First-principles data

We ran PBEsol on Mg3OSe2 (space group Immm) and found that its calculated lowest direct bandgap is 1.107 eV.
We ran EAM (force field) on Co2Pd2Cu (space group I4mm) and found that its lowest zone-centre optic mode frequency (negative when imaginary) is 94.45 cm-1.
When La2MoO6 (space group I-42m) (at 12 GPa) is calculated with HSE06+BSE (remark: doubtful), the exciton binding energy (lowest direct state) is 1.056 eV.
When O1-nickel dioxide (space group P-3m1) is calculated with r2SCAN+rVV10 (remark: doubtful), the mh* (harmonic average over directions) is 3.358 m_0.
When PbTaSe2 (space group P63/mmc) is calculated with r2SCAN, the incompressibility is 65 GPa.
When VW2Si6 (space group Immm) (-0.8% uniaxial strain along [100]) is calculated with PBEsol, the calculated Eg is 0.00 eV.
We ran MACE-MPA-0 (machine-learned potential) on LaPd2P (space group Cmmm) and found that its lowest zone-centre optic mode frequency (negative when imaginary) is 54.01 cm-1.
We ran r2SCAN on SnAg2SrSe4 (space group I-42m) and found that its formation energy per atom is -0.80 eV per atom.
We ran r2SCAN on GaPdLaSi (space group Cmcm) and found that its atomic volume is 20.6 Å3/atom.
When AuHg2GaS4 (space group I-42m) is calculated with PET-MAD-S 1.6 (machine-learned potential), the atomic volume is 23.6 Å3/atom.
When AuPt3Ce4 (space group Pmm2) (same cell size and shape as La4Pt3Au) is calculated with HSE06, the DOS within ~0.2 eV of EF is 0.622 states/eV per atom, the spin polarization ratio near the Fermi energy is 2.89 % and the largest local magnetic moment (spin contribution) is 1.023 μ_B.
We ran HSE06 on Ga2Ti5ZrO2 (space group Amm2) and found that its DOS within ~0.2 eV of EF is 0.439 states/eV per atom.
We ran r2SCAN on Rh4TiMg3 (space group P4/mmm) and found that its cell length a is 4.335 angstrom, its cell parameter along the c axis is 6.208 angstrom, its volumetric mass density is 7.577 g/cm3, its mean NN distance is 2.654 angstrom, its d_min(Mg–first shell) is 2.642 angstrom and its longest center-to-vertex distance in the Mg coordination polyhedron is 2.691 angstrom.
We ran HSE06 on Ni12NbZrSb2 (space group I4/mmm) and found that its formation energy per atom is -0.23 eV per atom.
When Pt7MnSi2 (space group I4/mmm) is calculated with SOGGA, the DOS within ~0.2 eV of EF is 0.443 states/eV per atom, the spin polarization ratio near the Fermi energy is 10.18 % and the largest local magnetic moment (spin contribution) is 3.757 μ_B.
When Sn2PbMgSe4 (space group P2/m) is calculated with SG4, the formation energy per atom is -0.62 eV per atom.